Computed values

With GFN1-xTB (tight binding), we obtain for RhCo3Si4 in R3 (+2.4% biaxial strain in the (0001) plane, other dimensions held) a strain energy of 15.88 meV/atom and a half-trace of the in-plane stress tensor (compression negative) of 8.102 GPa.